Relaxed structures from a DFT study of Mn substituting for Si at the coincidence interface of Si-terminated CoSi2(111) with Si-terminated 3C-SiC(111)

They can include metastable forms and reference structures, such as a clean host or a free molecule. Learned potentials proposed many of the starting structures, and made any amorphous part.

A slab (C52Co36MnSi123, net moment 15.2 μB), relaxed in r2SCAN with the first 53 atoms held:
212
Lattice="11.2757 0 0 -5.6379 9.765 0 0 0 33.52" pbc="T T F"
Si 0.004 0 13.895
Si 6.061 1.487 14.012
Si 0.769 2.977 14.017
Si 3.901 3.776 14.012
Si 6.963 4.503 14.012
Si -1.332 5.278 14.03
Si 1.738 5.97 14.03
Si -3.438 7.615 14.017
Si -0.395 8.283 14.03
Si 2.681 8.939 14.017
Si 2.999 0.852 14.07
Si 9.044 2.168 14.07
Si 4.882 6.745 14.07
C 9.593 0.386 14.632
C 1.181 1.268 14.632
C -0.994 3.494 14.591
C 2.13 4.197 14.561
C -3.062 5.826 14.561
C 3.115 7.154 14.591
C 6.151 8.112 14.632
C -2.11 8.883 14.591
C 0.944 9.508 14.561
C 4.352 2.074 14.696
C 7.309 2.729 14.696
C 5.264 4.963 14.696
C 0.004 6.51 14.671
Si 5.642 3.255 16.244
Si 0.004 0 16.348
Si -1.45 3.329 16.417
Si 2.08 3.745 16.365
Si -3.429 6.095 16.365
Si 3.485 6.842 16.417
Si -2.024 9.36 16.417
Si 1.361 9.69 16.365
Si 0.004 6.51 16.596
Co 0.56 2.131 16.913
Co 3.724 2.077 16.869
Co 7.621 2.183 16.869
Co 5.58 5.505 16.869
Co -4.067 8.218 16.913
Co 3.518 9.182 16.913
Co -1.726 5.23 17.536
Co 1.977 5.653 17.536
Co -0.24 8.648 17.536
Si 2.005 0.775 17.835
Si 9.608 1.346 17.835
Si 5.312 7.645 17.835
Si 5.624 1.184 17.851
Si 0.259 4.25 17.872
Si 3.857 4.306 17.851
Si 7.444 4.276 17.851
Si -2.081 7.419 17.872
Si 1.834 7.861 17.872
Si 0.004 0 6.501
Si 3.04 0.754 6.501
Si 6.074 1.503 6.508
Si 9.109 2.253 6.501
Si 0.873 3.01 6.5
Si 3.908 3.757 6.509
Si 6.944 4.505 6.509
Si -1.298 5.259 6.495
Si 1.739 6.008 6.495
Si 4.776 6.759 6.501
Si -3.462 7.508 6.5
Si -0.428 8.263 6.495
Si 2.601 9.013 6.5
C 9.542 0.498 7.092
C 1.304 1.256 7.092
C 4.339 2.004 7.105
C 7.377 2.752 7.105
C -0.865 3.507 7.09
C 2.173 4.26 7.101
C 5.21 5.009 7.105
C -3.029 5.756 7.101
C 0.004 6.51 7.09
C 3.039 7.259 7.09
C 6.079 8.011 7.092
C -2.162 8.764 7.09
C 0.868 9.514 7.101
Si 9.54 0.494 8.995
Si 1.302 1.26 8.995
Si 4.335 2.006 9.008
Si 7.377 2.749 9.008
Si -0.865 3.507 8.993
Si 2.172 4.265 9.006
Si 5.213 5.011 9.008
Si -3.024 5.755 9.006
Si 0.004 6.51 8.994
Si 3.039 7.259 8.993
Si 6.083 8.011 8.995
Si -2.162 8.764 8.993
Si 0.865 9.51 9.006
C 4.766 0.251 9.622
C 7.804 0.991 9.616
C -0.442 1.755 9.595
C 2.599 2.515 9.616
C 5.642 3.255 9.615
C 8.681 3.999 9.622
C 0.433 4.761 9.608
C 3.478 5.516 9.622
C 6.522 6.26 9.616
C -1.726 7.013 9.608
C 1.304 7.757 9.608
C 4.345 8.502 9.595
C -3.891 9.274 9.595
Si 4.756 0.255 11.525
Si 7.802 0.972 11.515
Si -0.453 1.754 11.487
Si 2.584 2.526 11.515
Si 5.642 3.255 11.508
Si 8.683 3.988 11.525
Si 0.425 4.761 11.507
Si 3.487 5.523 11.525
Si 6.54 6.268 11.515
Si -1.722 7.02 11.507
Si 1.308 7.75 11.507
Si 4.352 8.493 11.487
Si -3.887 9.284 11.487
C 0.004 0 12.039
C 3.019 0.794 12.144
C 6.059 1.5 12.122
C 9.085 2.214 12.144
C 0.829 3.007 12.112
C 3.913 3.772 12.122
C 6.954 4.494 12.122
C -1.302 5.266 12.13
C 1.734 6.001 12.13
C 4.822 6.758 12.144
C -3.442 7.547 12.112
C -0.421 8.263 12.13
C 2.625 8.976 12.112
Si 0.166 2.138 19.313
Si 3.755 2.136 19.303
Si 7.555 2.181 19.304
Si 5.616 5.449 19.303
Si -3.864 8.556 19.313
Si 3.709 8.836 19.313
Si 1.87 5.364 19.684
Si -1.925 5.466 19.684
Si 0.061 8.705 19.684
Co 1.943 0.958 20.086
Co 5.684 1.138 20.128
Co 9.481 1.2 20.087
Co 3.785 4.281 20.126
Co 7.456 4.351 20.127
Co 5.502 7.608 20.087
Co -0.04 4.295 20.153
Co 1.942 7.582 20.152
Co -1.894 7.657 20.152
Si 0.005 0.001 20.944
Si 7.596 0.064 20.938
Si 1.899 3.159 20.938
Si 7.429 6.545 20.937
Si 3.813 0.044 21
Si 5.641 3.257 20.965
Si 9.338 3.278 21
Si 3.773 6.448 20.999
Si 0.003 6.511 21.006
Si 1.894 1.056 22.442
Si 9.424 1.107 22.442
Si 5.613 7.603 22.442
Si 5.656 1.095 22.475
Si -0.001 4.329 22.49
Si 3.766 4.326 22.474
Si 7.509 4.346 22.475
Si -1.88 7.608 22.49
Si 1.897 7.595 22.489
Co 0.006 0 23.248
Co 7.543 0.006 23.217
Co 1.88 3.235 23.216
Co -3.768 6.525 23.215
Co 3.784 0.007 23.262
Co -1.888 3.269 23.262
Co 5.643 3.256 23.25
Co 0.005 6.511 23.253
Co 3.759 6.491 23.262
Si -0.004 2.166 24.042
Si 3.759 2.168 24.041
Si 7.528 2.168 24.041
Si 5.644 5.432 24.04
Si -3.752 8.691 24.042
Si 3.773 8.675 24.043
Si -1.88 5.443 24.054
Si 1.871 5.412 24.055
Si 0.023 8.677 24.055
Si 1.887 3.265 25.531
Si -3.746 6.504 25.53
Si 0.006 6.51 25.545
Si 1.876 9.763 25.532
Mn 0.004 0.001 25.643
Si -1.879 3.278 25.555
Si 5.643 3.255 25.554
Si 3.747 6.495 25.556
Si -1.852 9.759 25.555
Co 0.007 2.205 26.323
Co 3.772 2.179 26.326
Co 7.511 2.173 26.325
Co 5.647 5.415 26.324
Co -3.725 8.663 26.323
Co 3.735 8.665 26.324
Co -1.882 5.438 26.352
Co 1.878 5.412 26.353
Co 0.019 8.681 26.353
Si 1.915 1.099 26.933
Si 9.374 1.105 26.935
Si 5.641 7.562 26.934
Si 5.643 1.08 26.989
Si 3.76 4.344 26.99
Si 7.528 4.343 26.988
Si -0.009 4.362 27.007
Si -1.85 7.597 27.007
Si 1.873 7.574 27.008
